First-principles data

We ran HSE06 on Ta$_4$C$_3$Si (space group Pmm2) and found that its formation enthalpy is -0.11 eV per atom. When TaNbAs2P2 (space group P-1) is calculated with PBEsol, the formation enthalpy is -0.66 eV per atom. We ran PBEsol on CaMgRh2N2 (space group Fmmm) and found that its formation enthalpy is -0.45 eV per atom. When Rh$_2$CuAl (space group Fm-3m) is calculated with r2SCAN, the formation enthalpy is -0.57 eV per atom. When TaAl (space group Cmmm) is calculated with PBEsol, the formation enthalpy is -0.23 eV per atom. Experiment gives TaAl (phase not stated) a formation enthalpy of -19.2 kcal/mol, or -0.416 eV/atom (298 K). When NbW$_2$Mo$_5$ (space group I4/mmm) is calculated with r2SCAN, the formation enthalpy is -0.06 eV per atom. We ran r2SCAN+rVV10 on HgBi2F8 (space group C2/m) and found that its formation enthalpy is -2.33 eV per atom. We ran rev-vdW-DF2 on Bi4SeTe5 (space group C2/m) and found that its formation enthalpy is -0.26 eV per atom. When ordered KSnSe$_{2.5}$S$_{0.5}$ (space group P1) is calculated with optB88-vdW (remark: doubtful: it includes the strain energy of another functional's geometry), the formation enthalpy is -0.67 eV per atom. We ran PET-OMAD-S (machine-learned potential) on Heusler TaRu$_2$Al (space group Fm-3m) and found that its formation enthalpy is -0.71 eV per atom. When HfPtPdAu (space group I-4m2) is calculated with HSE06, the formation enthalpy is -0.94 eV per atom. When Zr2Ta2SiGe (space group Cmcm) is calculated with GAM, the formation enthalpy is -0.70 eV per atom. When WPtCu (space group P4/nmm) is calculated with LDA (remark: doubtful: it includes the strain energy of another functional's geometry), the formation enthalpy is -0.16 eV per atom. When Sc$_3$ZnN (space group P6$_3$/m) is calculated with revTPSS (remark: doubtful: it includes the strain energy of another functional's geometry), the formation enthalpy is -0.88 eV per atom. We ran r2SCAN-L on In2NAs (space group Pmc21) and found that its formation enthalpy is -0.09 eV per atom. When YCo$_2$SiAs (space group I4mm) is calculated with r2SCAN, the formation enthalpy is -0.79 eV per atom.